Simulation summary

Formula, Symmetry, System, Functional, Remark, Result
(010)-oriented LuTe3 surface, Cmcm, "terminated by 2 Te, with Lu beneath", r2SCAN+rVV10, -, workfunction 4.9 eV
(110)-oriented CaLiMgN3Si surface, C2/m, "N-terminated, with LiCa beneath", DFT (r2SCAN), -, surface LUMO depth below the bulk conduction band minimum 1.35 eV; mean tensile surface stress (τ_11 + τ_22)/2 1.1 N/m
GaIn7P8, F-43m, gallium vacancy (V(Ga)), r2SCAN+rVV10 with HSE06 band edges, further charges may be stable, E(+1/-3) - E_VBM 1.02 eV; E_CBM - E(+1/-3) 0.39 eV
Gd2Mo2C3, C2/m, "(001) surface, ending in Mo over C", DFT (r2SCAN), -, sphere-integrated magnetic moment of the topmost gadolinium atoms 7.00 μ_B
N8SiTi7, Fm-3m, dilute oxygen substituting for nitrogen (O(N)), DFT (r2SCAN), with a chemical potential of -2.24 eV for the replaced atom, enthalpy of solution from the pure element -3.90 eV
elpasolite Cl6Cs2ErNa, -, zirconium substituting for erbium (Zr(Er)), r2SCAN+rVV10 with HSE06 band edges, -, zero-phonon transition energy for hole capture by the q = 0 defect 4.13 eV; Franck–Condon relaxation energy on hole trapping by the 0 charge state 0.82 eV; average phonon energy for hole capture in charge state 0 31 meV; lower-bound Huang-Rhys factor for capture of a hole by the defect with charge 0 26.4; classical energy barrier for hole capture by multiphonon emission at charge 0 3.31 eV; luminescence peak if a centre of charge 0 captures a hole radiatively 3.31 eV
rutile O2Sn, -, native oxygen interstitial (O(i)), DD-RSH-CAM, -, zero-phonon line for electron capture in charge state +1 2.23 eV; relaxation energy for electron capture in charge state +1 1.73 eV; mean phonon energy of the q → q − 1 electron-capture transition with q = +1 105 meV; classical barrier height E_b for radiationless electron capture at defect charge +1 0.04 eV
magnesite (CMgO3), R-3c, interstitial copper (Cu(i)), r2SCAN with HSE06 band edges, -, emission bandwidth at 300 K for hole capture by a center of charge 0 0.98 eV
V3GaN, Cmcm, "(010) surface, ending in Ga over 2 V", DFT (r2SCAN), -, Δz of surface Ga (positive away from the slab center) -0.01 angstrom
LaCuOS, P4/nmm, La on Cu's site, r2SCAN with HSE06 band edges, further charges may be stable, emission bandwidth at 300 K for hole capture by a center of charge +1 0.40 eV
LuV0.875Ni0.125O3, Pnma, randomly mixed alloy, r2SCAN+U, -, volume 11 Å³/atom
zinc blende AlAs, F-43m, "migration of the hafnium interstitial, q = +1, unpaired electrons: 3", DFT (r2SCAN), "If the spin changes on the way, to 1 unpaired electrons, the barrier in r2SCAN could be as low as 1.39 eV", three-dimensional migration energy 2.07 eV
MnS4Ta, C2/m, -, r2SCAN+rVV10, -, exfoliation energy per unit area 21.5 meV Å⁻²; energy cost per atom of exfoliating a layer 73 meV per atom; Fermi-level DOS of the isolated layer 0.32 per eV per atom; work function W of the 2D sheet 5.64 eV; monolayer total magnetic moment 3.87 μB per formula unit
(001)-oriented In4Sb3Se surface, I-42m, "terminated by a half-occupied layer of In, with 2 Sb beneath", r2SCAN+rVV10, -, workfunction 4.0 eV
4H-CSi, P63mc, arsenic-germanium pair (As(Si)–Ge(Si)), hybrid DFT (HSE06), -, "association energy ((As(Si)-Ge(Si))[+1] formed from As(Si)[+1] + Ge(Si)[0], isolated defects minus complex) 0.00 eV"
GeSb2Te4, R3m, "neutral germanium vacancy (V(Ge)), germanium chemical potential at its upper limit", r2SCAN+rVV10, -, formation energy without structural relaxation 0.73 eV; net moment change 0.0 μ_B
(100)-oriented CeSn3 surface, Pm-3m, "terminated by 2 Sn, with CeSn beneath", DFT (r2SCAN), -, workfunction 4.5 eV
polar orthorhombic HfO2, Pca21, vacancy-hydrogen pair (V(O)–H(i)), hybrid DFT (HSE06), the atom fills the vacancy, E(+3/+1) - E_VBM 2.39 eV; E_CBM - E(+3/+1) 3.70 eV; E(+1/-1) - E_VBM 5.04 eV; E_CBM - E(+1/-1) 1.04 eV
HfSe3Tl2, P21/m, "thallium vacancy (V(Tl)), 2e (0.06, 0.25, 0.16), under optimal growth conditions for forming this defect", r2SCAN+rVV10 with HSE06 band edges, -, midgap formation energy -0.29 eV
alpha-quartz O2Si, P3221, aluminum-magnesium pair (Al(Si)–Mg(Si)), hybrid DFT (HSE06), the host may rearrange around Mg_Si(0), "association energy ((Al(Si)-Mg(Si))[-1] formed from Al(Si)[-1] + Mg(Si)[0], isolated defects minus complex) 0.93 eV"
AgGaSe4Zn2, I-42m, "aluminum substituting for zinc (Al(Zn)), at the allowed chemical potentials that minimize its formation energy", r2SCAN with HSE06 band edges, -, "E_f(q = +1, E_F = E_VBM) -0.72 eV; E_f(q = 0, E_F = E_VBM) 1.09 eV"